Simulation summary

- greenockite (CdS), Sr substituting for Cd: DD-RSH-CAM (remark: this charge state isn't settled) distance between Sr and its nearest neighbor S in the 0 charge state 2.76 Å, magnitude of the Sr displacement from its lattice site for defect charge 0 0.11 Å
- Ge4SeS3 [P-1], Sr substituting for Ge, alloy with ordered site occupancy, 2i crystallographic site with 3 adjacent sulfur atoms, 2.44 Å away on average: DD-RSH-CAM distance between Sr and its nearest neighbor S in the 0 charge state 2.89 Å, magnitude of the Sr displacement from its lattice site for defect charge 0 0.45 Å